Formula; Space group; System; Method; Ionization energy [eV]
HgZn2Te3; Cc; (0 1 0) surface plane, film thickness 6.6 Å; HSEsol; 5.65